{"formula": "gas-phase reaction Si(CH3)3(OCH3) + cyclo[OSiH2OSiH2OSiH2OSiH2] → Si(CH3)3(OSiH2OSiH2OSiH2OSiH2OCH3)", "case": "second reactant: a molecular model of a siloxane ring of four Si; surface modeled: silica", "xc": "PW6B95-D3(BJ)//ωB97X-D3(BJ)", "remark": "not checked against measurements", "singlet TS enthalpy relative to isolated reactants (T = 298 K) [kJ mol⁻¹]": 90.5}
{"formula": "gas-phase reaction Si(CH3)3(N(CH3)2) + C6H5OH → Si(CH3)3(OC6H5) + HN(CH3)2", "case": "second reactant: a molecular model of a phenolic hydroxyl; surface modeled: an oxidised carbon mask, or a resist", "xc": "ωB97M-V//ωB97X-D3(BJ)", "remark": "not checked against measurements; part of the path wasn't followed, so the barrier may be higher", "singlet TS enthalpy relative to isolated reactants (T = 298 K) [kJ mol⁻¹]": 44.4}
{"formula": "gas-phase reaction SiMe3(NHSiMe3) + HF → SiMe2F(NHSiMe3) + CH4", "xc": "ωB97M-V//PBE0-D3(BJ)", "remark": "not checked against measurements; the barrier from the reactants' complex may be much higher", "one-step activation enthalpy at 298 K relative to the separated reactants [kJ mol⁻¹]": 119.6, "GTS − ΣG(separated reactants) at 298 K and 1 bar, one step [kJ mol⁻¹]": 166, "GTS − ΣG(separated reactants) at 500 K and 1 bar, one step [kJ mol⁻¹]": 198, "GTS − ΣG(separated reactants) at 700 K and 1 bar, one step [kJ mol⁻¹]": 230}
{"formula": "the gas-phase reaction MoO2(Me-amd)2 + NH3 → MoO2(NH2)(Me-amd) + HMe-amd", "case": "Me-amd: N,N'-dimethylacetamidinato", "xc": "ωB97M-V//PBE0-D3(BJ)", "remark": "not checked against measurements; the saddle lies below the separated products; the barrier from the reactants' complex may be much higher", "one-step activation enthalpy at 298 K relative to the separated reactants [kJ mol⁻¹]": 22.3, "GTS − ΣG(separated reactants) at 298 K and 1 bar, one step [kJ mol⁻¹]": 77, "GTS − ΣG(separated reactants) at 500 K and 1 bar, one step [kJ mol⁻¹]": 114, "GTS − ΣG(separated reactants) at 700 K and 1 bar, one step [kJ mol⁻¹]": 149}